DFT results

one W atom filling a single Si vacancy in the top atomic layer of the Si-terminated (011) facet of IrSi, unit cell with b < a < c by RPBE on rescaled rev-vdW-DF2 geometries (remark: the same calculation in rev-vdW-DF2 missed its lab check on pure metals) → substitution energy (W taken from solid W, Si returned to solid Si) 2.92 eV
P in place of one Si atom in the top plane of the Si-terminated Mo3Si(110) surface by BEEF-vdW on rescaled rev-vdW-DF2 geometries (remark: the same calculation in rev-vdW-DF2 missed its lab check on pure metals) → substitution energy (P taken from gaseous PH3 minus 3/2 H2, Si returned to solid Si) -1.02 eV, segregation energy (from the like site 3.2 Å deep, negative if this site is favored) -1.43 eV
Ti in place of one Ru atom 4.3 Å below the Al-terminated RuAl(100) surface by rev-vdW-DF2 (remark: this method missed its lab check on pure metals) → substitution energy (Ti taken from solid Ti, Ru returned to solid Ru) -0.13 eV
ferromagnetic Ni(100) slab with one B-for-Ni substitution 5.2 Å below the surface by rev-vdW-DF2 (remark: this method missed its lab check on pure metals) → substitution energy (B taken from gaseous BH3 minus 3/2 H2, Ni returned to ferromagnetic solid Ni) -0.44 eV
Zr substituting for one Al atom in the outermost atomic layer of Al-terminated θ-CuAl₂(001) by BEEF-vdW on rescaled rev-vdW-DF2 geometries (remark: the same calculation in rev-vdW-DF2 missed its lab check on pure metals) → substitution energy (Zr taken from solid Zr, Al returned to solid Al) -0.24 eV, segregation energy (from the like site 4.7 Å deep, negative if this site is favored) 0.34 eV
Al(111) slab with a single Hf-for-Al substitution at 2.4 Å depth by BEEF-vdW on rescaled rev-vdW-DF2 geometries (remark: the same calculation in rev-vdW-DF2 missed its lab check on pure metals) → substitution energy (Hf taken from solid Hf, Al returned to solid Al) -0.87 eV, segregation energy (from the like site 4.7 Å deep, negative if this site is favored) 0.21 eV
O substituting for one Ti atom at a depth of 4.0 Å in Al-terminated Al₃Ti(110), oxygen relaxes away from the ideal site by RPBE on rescaled rev-vdW-DF2 geometries (remark: the same calculation in rev-vdW-DF2 missed its lab check on pure metals) → substitution energy (O taken from gaseous H2O minus H2, Ti returned to solid Ti) 1.73 eV
Cu replacing one Rh atom at a depth of 0.8 Å in Si-terminated RhSi(011) (MnP structure), unit cell with b < a < c by BEEF-vdW on rescaled rev-vdW-DF2 geometries (remark: the same calculation in rev-vdW-DF2 missed its lab check on pure metals) → substitution energy (Cu taken from solid Cu, Rh returned to solid Rh) 1.23 eV, segregation energy (from the like site 3.3 Å deep, negative if this site is favored) -0.31 eV
Mo in place of one Ru atom 3.0 Å below the Ru(10-10) surface by BEEF-vdW on rescaled rev-vdW-DF2 geometries (remark: the same calculation in rev-vdW-DF2 missed its lab check on pure metals) → substitution energy (Mo taken from solid Mo, Ru returned to solid Ru) -0.45 eV, segregation energy (from the like site 4.6 Å deep, negative if this site is favored) -0.19 eV
Rh(110) slab with a single Br-for-Rh substitution at 1.2 Å depth, bromine relaxes away from the ideal site by r²SCAN+rVV10 on rescaled rev-vdW-DF2 geometries (remark: the same calculation in rev-vdW-DF2 missed its lab check on pure metals) → substitution energy (Br taken from gaseous HBr minus ½ H2, Rh returned to solid Rh) -0.84 eV, segregation energy (from the like site 5.2 Å deep, negative if this site is favored) -4.11 eV
Sb in place of one Al atom 4.4 Å below the Al/Ir-terminated IrAl(110) surface by BEEF-vdW on rescaled rev-vdW-DF2 geometries (remark: the same calculation in rev-vdW-DF2 missed its lab check on pure metals) → substitution energy (Sb taken from gaseous SbH3 minus 3/2 H2, Al returned to solid Al) 2.40 eV
Ru in place of one Sc atom in the top plane of the Sc-terminated ScSi(010) surface, axes c < a < b by BEEF-vdW on rescaled rev-vdW-DF2 geometries (remark: the same calculation in rev-vdW-DF2 missed its lab check on pure metals) → substitution energy (Ru taken from solid Ru, Sc returned to solid Sc) 1.17 eV